DFT results

LAK on r²SCAN geometries run on amorphous InGaZnO_x (In/Ga/Zn molar ratio 2/1/1), Zn atom (bonded to 4 O at 1.88 to 2.00 Å), quenched structure 4, no defects (remark: such values missed their lab check; a learned potential made the glass) finished: ⁶⁷Zn NMR quadrupolar coupling parameter C_Q = 16.5 MHz
HSE06 on r²SCAN geometries run on amorphous InGaZnO_x (In/Ga/Zn molar ratio 4/2/3), Zn atom (bonded to 4 O; 3.94 Å from the defect) at an O vacancy (charge 0; the missing O was bonded to 2 In and 2 Ga; nearest metals Ga at 1.5 Å, Ga at 1.9 Å, In at 2.4 Å, In at 2.5 Å and Zn at 3.5 Å) (remark: such values missed their lab check; a learned potential made the glass; it may ionize in a larger cell) finished: ⁶⁷Zn NMR quadrupolar coupling parameter C_Q = 22.4 MHz
DFT (r2SCAN) run on amorphous In-Zn oxide (In:Zn = 1:2), Zn atom (bonded to 4 O; 3.60 Å from the defect) (the lower in coupling of 2 such) at an O vacancy holding one H (charge -1; as H on metal; the missing O was bonded to 1 In and 3 Zn; nearest metals In at 1.9 Å, Zn at 1.9 Å, Zn at 2.3 Å, Zn at 2.4 Å and Zn at 3.6 Å) (remark: such values missed their lab check; a learned potential made the glass; it may ionize in a larger cell; metals trap two of the electrons, and in HSE06 such forms are almost never as stable as charge +1) finished: ⁶⁷Zn NMR quadrupolar coupling parameter C_Q = 22.5 MHz, asymmetry ηQ of the quadrupole coupling tensor = 0.71
LAK on r²SCAN geometries run on amorphous InGaZnO_x (In/Ga/Zn molar ratio 1/1/2), Zn atom (bonded to 4 O at 1.93 to 2.09 Å) (the lower in coupling of 2 such), quenched structure 6, no defects (remark: such values missed their lab check; a learned potential made the glass) finished: ⁶⁷Zn NMR quadrupolar coupling parameter C_Q = 18.5 MHz
r²SCAN with semicore states run on InGaZnO4 in a low-density amorphous state at 5.24 g/cm³, Zn atom (bonded to 4 O at 1.90 to 2.28 Å), quenched structure 7, no defects (remark: such values missed their lab check; a learned potential made the glass) finished: ⁶⁷Zn NMR quadrupolar coupling parameter C_Q = 30.3 MHz
HSE06 on r²SCAN geometries run on amorphous InGaZnO_x (In/Ga/Zn molar ratio 1/3/6), Zn atom (bonded to 4 O; 2.56 Å from the defect) at interstitial H (charge -1; as a hydroxyl; nearest metals Zn at 2.5 Å, Zn at 2.6 Å, In at 2.7 Å, Ga at 3.0 Å and Zn at 3.0 Å) (remark: such values missed their lab check; a learned potential made the glass; it may ionize in a larger cell; metals trap two of the electrons, and in HSE06 such forms are almost never as stable as charge +1; includes a lasting rearrangement of the glass; the sign means little, as η is near 1) finished: ⁶⁷Zn NMR quadrupolar coupling parameter C_Q = -26.5 MHz
HSE06 on r²SCAN geometries run on amorphous Ga-Zn oxide (Ga:Zn = 1:5), Zn atom (bonded to 3 O at 1.86 to 1.92 Å), defect-free, quenched sample 1 (remark: such values missed their lab check; a learned potential made the glass) finished: ⁶⁷Zn NMR quadrupolar coupling parameter C_Q = 55.6 MHz
r²SCAN with semicore states run on amorphous InGaZnO_x (In/Ga/Zn molar ratio 5/1/3), Zn atom (bonded to 4 O at 1.91 to 2.20 Å), quenched structure 1, no defects (remark: such values missed their lab check; a learned potential made the glass) finished: ⁶⁷Zn NMR quadrupolar coupling parameter C_Q = 33.1 MHz
DFT (r2SCAN) run on amorphous In-Ga-Zn oxide (In:Ga:Zn = 2:1:2), Zn atom (bonded to 5 O; 3.54 Å from the defect) at interstitial H (charge +1; as a hydroxyl; nearest metals Ga at 2.3 Å, Ga at 2.5 Å, Zn at 2.7 Å, Ga at 3.3 Å and In at 3.3 Å) (remark: such values missed their lab check; a learned potential made the glass; includes a lasting rearrangement of the glass) finished: ⁶⁷Zn NMR quadrupolar coupling parameter C_Q = -24.7 MHz, asymmetry ηQ of the quadrupole coupling tensor = 0.88
DFT (r2SCAN) run on amorphous In-Zn oxide (In:Zn = 1:3), Zn atom (bonded to 4 O at 1.91 to 2.19 Å), defect-free, quenched sample 4 (remark: such values missed their lab check; a learned potential made the glass) finished: ⁶⁷Zn NMR quadrupolar coupling parameter C_Q = -26.6 MHz, asymmetry ηQ of the quadrupole coupling tensor = 0.81
DFT (r2SCAN) run on amorphous InGaZnO_x (In/Ga/Zn molar ratio 1/3/2), Zn atom (bonded to 5 O; to 4 O without the defect; 2.75 Å from the defect) at interstitial H (charge +1; as a hydroxyl; nearest metals Zn at 2.4 Å, Zn at 2.5 Å, In at 2.6 Å, Zn at 2.7 Å and Zn at 3.0 Å) (remark: such values missed their lab check; a learned potential made the glass) finished: ⁶⁷Zn NMR quadrupolar coupling parameter C_Q = 29.6 MHz, asymmetry ηQ of the quadrupole coupling tensor = 0.35
HSE06 on r²SCAN geometries run on Ga-Zn-O in the amorphous phase (Ga:Zn at. ratio 5:1), Zn atom (bonded to 4 O and 1 H; to 5 O without the defect; 1.93 Å from the defect) at an O vacancy holding one H (charge -1; as H on metal; the missing O was bonded to 2 Ga and 2 Zn; nearest metals Ga at 1.4 Å, Ga at 1.7 Å, Ga at 2.1 Å, Ga at 3.0 Å and Ga at 3.6 Å) (remark: such values missed their lab check; a learned potential made the glass; metals trap two of the electrons, and in HSE06 such forms are almost never as stable as charge +1) finished: ⁶⁷Zn NMR quadrupolar coupling parameter C_Q = -12.4 MHz
HSE06 on r²SCAN geometries run on In-Zn-O in the amorphous phase (In:Zn at. ratio 1:1), Zn atom (bonded to 4 O; to 5 O without the defect; 3.99 Å from the defect) at interstitial H (charge -1; as H on metal; nearest metals Zn at 1.6 Å, In at 1.9 Å, Zn at 2.4 Å, Zn at 2.7 Å and In at 2.8 Å) (remark: such values missed their lab check; a learned potential made the glass; usually not the lowest form at this charge; the sign means little, as η is near 1) finished: ⁶⁷Zn NMR quadrupolar coupling parameter C_Q = 18.2 MHz
LAK on r²SCAN geometries run on amorphous InGaZnO_x (In/Ga/Zn molar ratio 2/1/3), Zn atom (bonded to 4 O; 3.62 Å from the defect) at an O vacancy holding two H (charge 0; as two H on metals; the missing O was bonded to 1 In and 2 Zn; nearest metals Zn at 2.2 Å, In at 2.2 Å, Zn at 2.4 Å, In at 2.9 Å and Zn at 3.2 Å) (remark: such values missed their lab check; a learned potential made the glass) finished: ⁶⁷Zn NMR quadrupolar coupling parameter C_Q = 20.6 MHz
LAK on r²SCAN geometries run on Ga-Zn-O in the amorphous phase (Ga:Zn at. ratio 1:2), Zn atom (bonded to 4 O; 4.00 Å from the defect) at an O vacancy holding two H (charge 0; as two H on metals; the missing O was bonded to 2 Ga and 1 Zn; nearest metals Ga at 1.8 Å, Zn at 2.0 Å, Zn at 2.5 Å, Zn at 2.6 Å and Zn at 3.5 Å) (remark: such values missed their lab check; a learned potential made the glass; includes a lasting rearrangement of the glass) finished: ⁶⁷Zn NMR quadrupolar coupling parameter C_Q = 21.8 MHz
r²SCAN with semicore states run on amorphous InGaZnO_x (In/Ga/Zn molar ratio 4/1/1), Zn atom (bonded to 4 O at 1.91 to 2.06 Å), quenched structure 1, no defects (remark: such values missed their lab check; a learned potential made the glass; the sign means little, as η is near 1) finished: ⁶⁷Zn NMR quadrupolar coupling parameter C_Q = 24.6 MHz
LAK on r²SCAN geometries run on amorphous InGaZnO_x (In/Ga/Zn molar ratio 5/1/6), Zn atom (bonded to 4 O at 1.89 to 2.07 Å), quenched structure 2, no defects (remark: such values missed their lab check; a learned potential made the glass) finished: ⁶⁷Zn NMR quadrupolar coupling parameter C_Q = 34.9 MHz
HSE06 on r²SCAN geometries run on Ga-Zn-O in the amorphous phase (Ga:Zn at. ratio 1:1), Zn atom (bonded to 4 O; 3.48 Å from the defect) at interstitial H (charge -1; as H on metal; nearest metals Ga at 1.6 Å, Zn at 2.4 Å, Ga at 3.0 Å, Ga at 3.2 Å and Zn at 3.3 Å) (remark: such values missed their lab check; a learned potential made the glass; usually not the lowest form at this charge) finished: ⁶⁷Zn NMR quadrupolar coupling parameter C_Q = -15.0 MHz
DFT (r2SCAN) run on In-Zn-O in the amorphous phase (In:Zn at. ratio 1:5), Zn atom (bonded to 4 O; 2.45 Å from the defect) at interstitial H (charge -1; as a hydroxyl; nearest metals Zn at 2.4 Å, Zn at 2.5 Å, Zn at 2.5 Å, Zn at 2.6 Å and Zn at 2.7 Å) (remark: such values missed their lab check; a learned potential made the glass; metals trap two of the electrons, and in HSE06 such forms are almost never as stable as charge +1; includes a lasting rearrangement of the glass) finished: ⁶⁷Zn NMR quadrupolar coupling parameter C_Q = 36.5 MHz, asymmetry ηQ of the quadrupole coupling tensor = 0.25
r²SCAN with semicore states run on amorphous InGaZnO_x (In/Ga/Zn molar ratio 1/1/4), Zn atom (bonded to 5 O at 1.98 to 2.25 Å), quenched structure 4, no defects (remark: such values missed their lab check; a learned potential made the glass) finished: ⁶⁷Zn NMR quadrupolar coupling parameter C_Q = 31.1 MHz
DFT (r2SCAN) run on amorphous InGaZnO_x (In/Ga/Zn molar ratio 1/2/1), Zn atom (bonded to 4 O at 1.92 to 2.04 Å), quenched structure 4, no defects (remark: such values missed their lab check; a learned potential made the glass) finished: ⁶⁷Zn NMR quadrupolar coupling parameter C_Q = 26.8 MHz, asymmetry ηQ of the quadrupole coupling tensor = 0.58
HSE06 on r²SCAN geometries run on amorphous Ga-Zn oxide (Ga:Zn = 2:1), Zn atom (with a share of the trapped electrons; neighbours O at 1.93, 2.02 and 2.13 Å; nearest metal Ga at 2.35 Å; 3.72 Å from the defect) at interstitial H (charge -1; as a hydroxyl; nearest metals Ga at 2.4 Å, Zn at 2.4 Å, Ga at 2.7 Å, Ga at 2.9 Å and Ga at 2.9 Å) (remark: such values missed their lab check; a learned potential made the glass; metals trap two of the electrons, and in HSE06 such forms are almost never as stable as charge +1; includes a lasting rearrangement of the glass) finished: ⁶⁷Zn NMR quadrupolar coupling parameter C_Q = -21.9 MHz, asymmetry ηQ of the quadrupole coupling tensor = 0.62